According to r2SCAN, a complex of added H and an N dangling bond (two Si nearest neighbors) in the vicinity of the Si₂N₂O/Si(001) interface (a-Si₂N₂O side of interface 2, d = 3.2 Å) (remark: one site in one model; a lower structure may be missing; not checked against measurements) has a binding energy (positive if bound) relative to interstitial H 4.5 Å into the amorphous Si2N2O (Fermi level at the VBM of Si) of 1.32 eV, a binding energy (positive if bound) relative to interstitial H 4.5 Å into the amorphous Si2N2O (Fermi level at mid-gap of Si) of 1.32 eV and a binding energy (positive if bound) relative to interstitial H 4.5 Å into the amorphous Si2N2O (Fermi level at the CBM of Si) of 1.32 eV.